Calculated properties

vdW-DF2 gives orthorhombic Al$_{6}$Co$_{5}$Cu(010) surface (space group Cmmm) (film 18.2 angstroms in thickness) a magnetic moment per atom of 0.02 μ_B/atom. MS-PBEl predicts that the (10-10) surface of LiTl2TiCl6 (space group P-3m1) (11.9 Å film) has a magnetic moment per atom of 0.10 μ_B/atom. HSE06 gives tetragonal B$_{2}$CNi$_{2}$Tb (space group I4/mmm) a magnetic moment per atom of 1.08 μ_B/atom. HISS predicts that tetragonal Ge$_{4}$Ni$_{3}$Pd$_{4}$Ti(001) surface (space group P$\bar{4}$2m) (film 19.2 angstroms in thickness) has a magnetic moment per atom of 0.21 μ_B/atom. LDA predicts that tetragonal Pd$_{4}$VW(101) surface (space group P4/mmm) (film 10.6 angstroms in thickness) has a magnetic moment per atom of 0.07 μ_B/atom. PBEsol gives the (010) surface of NbFeP (space group Pnma) (7.1 Å film) a magnetic moment per atom of 0.17 μ_B/atom. PBEsol gives triclinic AgCuNi$_{6}$ (space group P$\bar{1}$) (remark: doubtful: it relaxed to a cell whose proportions differ from the given one's by over 8%) a magnetic moment per atom of 0.39 μ_B/atom. PBEsol predicts that Mn4AlFeCo2C8 (space group C2) has a magnetic moment per atom of 0.01 μ_B/atom. r²SCAN+rVV10 predicts that the (001) surface of NaFeGe2O6 (space group C2/c) (5.3 Å film) (remark: not the ground state) has a magnetic moment per atom of 0.50 μ_B/atom. PBEsol gives a (110)-oriented slab of Al$_{4}$CoCuRu$_{2}$ (about 8 Å thick, with iridium in place of the outermost aluminum) a magnetic moment per atom of 0.12 μ_B/atom. HSE06 predicts that tetragonal Co$_{3}$Mn$_{4}$Ni(110) surface (space group P4/mmm) (film 4.0 angstroms in thickness) has a magnetic moment per atom of 3.06 μ_B/atom. r2SCAN gives cubic Fe$_{2}$RhTi (space group F$\bar{4}$3m) (remark: doubtful) a magnetic moment per atom of 1.21 μ_B/atom.